First-principles data

Cs2Te2 (P63/mmc); r2SCAN+rVV10; ΔH_f -1.06 eV per atom
KSTl (P2_1/m); r2SCAN+rVV10; ΔH_f -0.88 eV per atom
MnS8Ta4 (P6_3/mmc); r2SCAN meta-GGA; ΔH_f -1.27 eV per atom
Fe9O10 (P-1); r2SCAN+U+rVV10; ΔH_f -1.49 eV per atom
CaF6Sr2 (I4/mmm); r2SCAN meta-GGA; ΔH_f -4.23 eV per atom
Al8Cr4La (I4/mmm); r2SCAN meta-GGA; ΔH_f -0.29 eV per atom
Al2As2O7Sr (R-3); r2SCAN meta-GGA; ΔH_f -2.53 eV per atom
alpha-AgGaO2 (R-3m); r2SCAN+rVV10; ΔH_f -1.47 eV per atom
Hf20Si12B (P2/m); r2SCAN meta-GGA; ΔH_f -0.80 eV per atom
Cs2NaSb (Fm-3m); r2SCAN+rVV10; ΔH_f -0.30 eV per atom
N3TaZr (Ibca); r2SCAN meta-GGA; ΔH_f -1.54 eV per atom
Na6(PO4)2·H2O (C2/c); r2SCAN+rVV10; ΔH_f -2.21 eV per atom